formula	space group	theory	density of states N(E) averaged over approximately EF ± 0.4 eV [states/eV per atom]
intermetallic NbW₂MoCo₈	P3m1	HSE	0.796